DFT results

The (10-11) surface of Ca₂BaP₂ (P-3m1, trigonal) (3.6 Å film) was studied in r2SCAN+D3(BJ)-ATM+SOC, where its CBM depth below vacuum equals 1.61 eV.